First-principles data

- ZrTi2SnS8 in P2/m, Sb substituting for Sn, 1 in 4: TM calculated occupied-unoccupied gap 0.000 eV
- trigonal ZrIrAs in P31m, #157, neutral antisite arsenic on the iridium sublattice, relative to the pure elements, supercell of 27 atoms: PBEsol+SOC defect formation enthalpy ΔH_f 1.63 eV
- monoclinic Sn5Ge7 in P2, #3, neutral germanium-site vacancy (site 4 of 4), 24-atom host supercell: r2SCAN mean radial displacement of the defect's first coordination shell (positive outward) -0.261 Å, maximum displacement of a host atom from its unrelaxed position 0.491 Å
- orthorhombic RbSrCl3 in Pnma, #62: r2SCAN calculated electronic band gap 6.06 eV